First-principles data

We ran HISS on N-decorated O vacancy near the interface of amorphous SiO2 on amorphous InGaZnO4 (3.3 Å into the amorphous InGaZnO4 from interface 1) (remark: one site in one model; shallow levels aren't counted; the passivant doesn't stay bonded at the defect; includes a wider rearrangement of the stack; its depth differs with its charge) and found that its stable charge state q at E_F = E_V (amorphous InGaZnO4) is 4 e and its stable defect charge for the Fermi level at the bottom of the conduction band of amorphous InGaZnO4 is -1 e. We ran HSE06 hybrid DFT on an O vacancy with 2 N in place of 2 O beside it near the interface of amorphous Al2O3 on amorphous InGaZnO4 (1.2 Å into the amorphous Al2O3 from interface 1) (remark: one site in one model; shallow levels aren't counted; the defect moves or rebonds away from this site; includes a wider rearrangement of the stack) and found that its stable charge state q at E_F = E_V (amorphous InGaZnO4) is 4 e and its stable defect charge for the Fermi level at the bottom of the conduction band of amorphous InGaZnO4 is 0.00 e.